According to DFT-r2SCAN, SrCuSn4 in P21/m has a ħω_p (intraband, unscreened) of 4.81 eV, an unscreened plasma energy (minimum over polarisation directions) of 2.98 eV, a lowest plasmon energy ħω_pl of 12.93 eV, a plasmonic FOM (−Re ε/Im ε) at 633 nm of 0.52, a solar absorptance at zero transmittance of 30 % and a daylight transmittance of a 10 nm film of 17 %.